DFT results

Within PBEsol, VCaRbI$_2$Cl$_4$ (space group C2) (spins alternating (001) planes) is found to have a volume of 33 Å³ per atom.

Mg$_6$S$_5$Se (space group C222) was studied in PET-OMat-S (machine-learned potential), where its volume equals 24 Å³ per atom.

gamma′-Co$_3$Nb (+0.8% uniaxial strain along [001]) was studied in PET-MAD-S 1.6 (machine-learned potential), where its volume equals 12 Å³ per atom.

SnV (space group P6/mmm) was studied in r2SCAN, where its volume equals 20 Å³ per atom.

Ga$_4$In$_3$BSb$_8$ (space group P3m1) (-1.2% uniaxial strain along [11-20]) was studied in PBEsol, where its volume equals 29 Å³ per atom.

PbSnGePAs (space group P1) was studied in PBEsol (remark: doubtful: it relaxed to a cell whose proportions differ from the given one's by over 8%), where its volume equals 26 Å³ per atom.

ordered Hf$_{0.75}$Zr$_{0.25}$O$_2$ (space group P$\bar{4}$m2) was studied in SevenNet-0 (machine-learned potential), where its volume equals 11 Å³ per atom.

GeAt2 (space group P63mc) was studied in r²SCAN+rVV10, where its volume equals 38 Å³ per atom.